First-principles data

According to PBE0-D3(BJ), gaseous AsCl2(SMe) has an As-Cl bond distance, center to ligand of 2.190 Å, an As-S bond distance, center to ligand of 2.209 Å, an IAO atomic charge at the As center of 0.67 e and a QTAIM atomic charge q(As) at the central atom of 1.19 e.
At the ωB97X-D3(BJ) level, gaseous AsCl3⁺ (doublet, cation of: arsenic trichloride) shows a central atom–ligand distance d(As–Cl) of 2.072 Å, a smallest ∠(Cl–As–Cl) of 109 degrees and a widest angle at arsenic between two As–Cl bonds of 110 degrees.
According to ωB97X-D3(BJ), gaseous AsCl2(OtBu)⁻ (doublet, anion of: (tert-butoxy)dichloroarsine) has a central atom–ligand distance d(As–Cl) of 2.497 Å, an As-O internuclear distance of 1.765 Å, a θ_Cl-As-Cl of 163 degrees and a ∠Cl–As–O of 92 degrees.